DFT results

Calculations on PbLaS2F (P4/nmm) with DFT-HSE06 yield a computed energy gap of 0.7 eV.